Calculated properties

Calculations on CaCuO2 [P4/mmm] with DFT-PBEsol yield a density of states within about 0.4 eV of the Fermi energy of 0.173 states/eV per atom.